Simulation summary

crystal & space group & case & method & remark & result \\
\hline
cubic InAs & F$\bar{4}$3m, no. 216 & germanium substitutional on indium, defect charge +1, concentration 1e20 cm⁻³, carrier-phonon scattering not included & PBEsol (partly with r²SCAN force constants) + T-matrix and Boltzmann transport & the same calculation in r2SCAN missed its lab check on dopants that give free carriers; the defect's scattering is probably a little low; the host's gap nearly or wholly closes in this functional & avg. phonon-defect relaxation rate 1/τ$_{def}$ (f = 0.5 THz) 0.033 ns⁻¹; avg. phonon-defect relaxation rate 1/τ$_{def}$ (f = 1 THz) 1.6 ns⁻¹; avg. phonon-defect relaxation rate 1/τ$_{def}$ (f = 1.5 THz) 32 ns⁻¹; avg. phonon-defect relaxation rate 1/τ$_{def}$ (f = 2 THz) 49 ns⁻¹ \\
clean TiN(100) & - & reaction Ru(chd)(CO)3 → Ru(chd)(CO)2* + CO* (Ru(chd)(CO)3 = tricarbonyl(1,3-cyclohexadiene)ruthenium) at a full inhibitor layer of butanethiol (bound by BuSH → C4H9S* + ½ H2; 5.6 per nm²), less one molecule per cell,, 1.78 nm² supercell & rev-vdW-DF2//r²SCAN+rVV10 & not checked against measurements; from a constrained structure, not a true saddle; the inhibitors move aside, over an unknown barrier; the reference layer relaxed to a lower form; the true top may be higher & transition-state energy relative to the separated reactants 2.30 eV; activation barrier relative to the adsorbed state 2.74 eV; transition-state energy difference between the inhibited and uninhibited surfaces (inhibited − uninhibited, each at its best site) 2.76 eV \\
quartz (SiO$_{2}$) & P3$_{2}$21, no. 154 & boron-copper pair ($\mathrm{B_{Si}}$–$\mathrm{Cu_{i}}$), charge +1, C1 symmetry, atom: the defect's B, with 4 O and 1 Cu as neighbours & r2SCAN & - & on-site force constant along the stiffest axis (all other atoms fixed) 43.4 eV/Å²; middle eigenvalue of the on-site force-constant matrix with all other atoms held fixed 26.9 eV/Å²; lowest eigenvalue of the single-atom Hessian (all other atoms frozen) 14.4 eV/Å² \\
zinc-blende InP & F-43m & interstitial P, charge +2, spin 1/2, about C3v symmetry, nucleus: In with 4 P at 2.53 to 2.75 Å, 5.04 Å from the atom with the most spin, mean of 3 alike & HSE06 & this charge is never the stable one; the isotropic part lacks core polarization & ¹¹⁵In isotropic hyperfine constant 10.5 MHz; anisotropic ¹¹⁵In hyperfine interaction constant b (A∥ = a + 2b) 2.47 MHz \\